Within LAK on r²SCAN geometries, substitutionally Ta-doped MgZnO2 (Pmc21, 6.25% of Mg sites, 1.3×10²¹ cm⁻³) (ordered alloy, periodic array of neutral dopants, at the undoped r2SCAN lattice, site symmetry 1, no spin-orbit coupling) (remark: not checked against measurements; another form is close in energy, and other methods may prefer it) is found to have an average energy of the resonant Ta d level in the conduction band (VBM = 0) of 5.04 eV, a minimum energy E_min of the Ta d-derived band in the CB (vs. VBM) of 4.57 eV, an upper edge of the Ta d level in the conduction band relative to the VBM of 5.51 eV, a degree of filling of the Ta d-derived band lying in the conduction band of 0.0 % and a fraction of the conduction-band Ta d level localized on Ta of 55 %.